Calculated properties

DFT (PBEsol) gives In3AlPAs3 (space group R3m) (-3% uniaxial strain along [1-100]) a mean atomic volume of 25.7 Å^3/atom.

DFT (PBEsol) gives AlGaNP (space group P3m1, no. 156) (-2.25% uniaxial strain along [11-20], other dimensions held) an E(ε) − E(0) of 4.338 meV per atom and a uniaxial stress (tension positive) of -4.360 GPa.

DFT (r2SCAN) gives PdZr (space group Cmcm, no. 63) a D(E) averaged from about 0.2 eV below to about 0.2 eV above EF of 0.558 states/eV per atom, a ⟨vF⟩ of 3.367 10⁵ m/s, a directionally averaged bare plasma frequency of 3.568 eV and a (ρλ)_avg over directions of 17.77 10⁻¹⁶ Ω m².

r2SCAN+rVV10 gives Ni6Pt2PdMn3 (space group C2/m, no. 12) a mean atomic volume of 12.4 Å^3/atom.

r2SCAN+D3(BJ) predicts that Li2H6SO3 (space group Amm2, no. 38) has a mean atomic volume of 8.9 Å^3/atom.

DFT (PBEsol) predicts that Cu3CaB (space group P4mm, no. 99) has an elastic stiffness coefficient c33 of 211.4 GPa, an elastic stiffness coefficient c44 of 20.91 GPa, a Voigt-Reuss-Hill Poisson ratio ν_VRH of 0.352, an aggregate compressional wave velocity VP of 5.199 km/s, a polycrystalline shear wave velocity of 2.486 km/s and a θD^el of 348.9 K.

EAM (force field) predicts that Ni5Pd (space group P-6m2, no. 187) (remark: without LO-TO splitting) has a highest Γ-point phonon frequency of 297 cm^-1.

hybrid DFT (HSE06) predicts that SnMgSe3 (space group R-3, no. 148) has a theoretical min. direct gap of 1.087 eV.

HISS predicts that ordered ZrTiGe0.5Si0.5 (space group P4mm, no. 99) (+2% biaxial strain in the (001) plane) has a D(E) averaged from about 0.2 eV below to about 0.2 eV above EF of 0.545 states/eV per atom, an E(ε) − E(0) of 10.60 meV per atom and an average in-plane stress (tensile positive) of 5.204 GPa.

SCAN gives ordered Sn0.5Si0.5O2 (space group Cmmm, no. 65) (at 15 GPa) a mean atomic volume of 9.3 Å^3/atom.

MACE-MPA-0 (machine-learned potential) predicts that Ti4IrRh (space group P4/mmm) has a VRH shear modulus G of 78.99 GPa, a VRH Young's modulus of 210.2 GPa, an elastic stiffness coefficient c11 of 307.2 GPa, an elastic stiffness coefficient c12 of 164.1 GPa, an elastic stiffness coefficient c13 of 154.8 GPa and an elastic stiffness coefficient c33 of 297.9 GPa.

MGGAC predicts that ZnPd2Ti3 (space group P4mm, no. 99) has a total magnetic moment per atom of 0.16 Bohr magnetons per atom.